Calculated properties

- clean (-111) face of ZrO2 in the monoclinic phase, surface Zr atom (bonded to 6 O and H, and to C of the adsorbate; 1.5 Å below the adsorbate-free surface's top heavy atom) beside intact adsorbed Zr(NEtMe)4, coverage 0.75 per nm²: PBEsol ΔSCF on r2SCAN+rVV10 geometries (remark: its lab check passed, but had no case like this; its calibration, in a metal, may not carry over; less sure, as electrons probably drifted into a level that the hole pulls down; less sure for a transition metal in a compound) Zr 3d5/2 binding energy (referenced to the vacuum level of the adsorbate-free surface, calibrated to one measured line) 186.31 eV
- (101)-oriented alpha-cristobalite SiO2 with 4.9 Q3 Si-OH surface sites per nm², band of the Si-O stretch of OH bonded to Si (mixed with the motion of the slab's own bonds; the higher in wavenumber of 2 such; one mode per cell) at the reacting site before the step O-HfCl3* + O → O-HfOCl2* + Cl (earlier: HfCl4 binds at O-H and loses Cl as HCl), 1.6 nm² cell: PBEsol average length of the stretching bonds 1.620 Å
- monoclinic HfO2 (P21/c, #14), nearest-neighbor La_Hf–Sn_Hf pair, charge 0, spin 1/2, about C1 symmetry, nucleus: Hf with 7 O at 2.03 to 2.21 Å, 2.18 Å from the atom with the most spin: PBEsol on HSE06 geometries Voronoi spin population of the atom -0.005 electrons
- first transition state in the aqueous cleavage of the B-N bond of B(NH2)2-NHB(NH2)2 (a cluster model of boron nitride) by water, 3 further explicit waters, in pure water, associative path; at this point: B-O forms: B3LYP-D4/C-PCM boron–nitrogen separation along the bond to the leaving group 1.435 Å, imaginary-mode frequency νi (magnitude) 218 cm⁻¹, interatomic distance r(B-O) for the developing bond 2.304 Å, entering group–reaction centre–leaving group angle 101 deg
- gaseous NbBr, name: niobium monobromide: binary-encounter-Bethe (BEB) theory on Hartree-Fock orbitals with an ωB97M-V threshold (remark: not checked against measurements) total EI cross section (8 eV) 0.207 Å², total EI cross section (10 eV) 0.909 Å², total EI cross section (12 eV) 2.02 Å²
- amorphous In-Ga oxide (In:Ga = 1:5), Ga atom (bonded to 4 O at 1.85 to 1.89 Å), defect-free, quenched sample 5: r²SCAN (remark: such values missed their lab check; a learned potential made the glass) C_Q(⁷¹Ga) 13.5 MHz, asymmetry parameter of the nuclear quadrupole interaction 0.59
- 4H-SiC, nearest-neighbor C_Si–F_C pair, on the hexagonal site of Si and the quasi-cubic site of C, and after taking an electron on the hexagonal site of C and the hexagonal site of Si, net spin 1 μB at charge -2 and 0 μB at charge -3, in a metastable form at charge -3: r2SCAN + one-dimensional multiphonon theory with HSE06 coupling (remark: one charge is never the lowest (negative U); one charge would lose its carrier to a band; the carrier changes its orbital on the way; depends on where the coupling is taken; such values missed their lab check badly, and real capture can be far faster) electron capture cross-section σn at 300 K via direct multiphonon emission, defect charge q = -2 before capture 1.6e-23 cm²
- unmodified silver (111), ordered monolayer of the carboxylic acid C12H24O3 (R-COOH → RCOO* + ½ H2, R = 11-hydroxyundecyl), 3.97 molecules per nm², 2 per cell: optB88-vdW on rev-vdW-DF2 geometries (remark: not checked against measurements; noisy by about 0.05 eV) substrate work function before coating 4.79 eV